{"formula": "Si (elemental silicon)", "sg": "#227", "case": "pulled along [111] under a steady isostatic pressure of 4 GPa, otherwise free to deform, stress and strain zeroed after pressurization", "xc": "r2SCAN meta-GGA", "[1-10] lateral strain at a longitudinal tensile strain of 1% [%]": -0.2, "[1-10] lateral strain at a longitudinal tensile strain of 2.5% [%]": -0.5, "[1-10] lateral strain at a longitudinal tensile strain of 5% [%]": -0.9, "[1-10] lateral strain at a longitudinal tensile strain of 7.5% [%]": -1.3, "[1-10] lateral strain at a longitudinal tensile strain of 10% [%]": -1.6, "[1-10] lateral strain at a longitudinal tensile strain of 12.5% [%]": -1.8}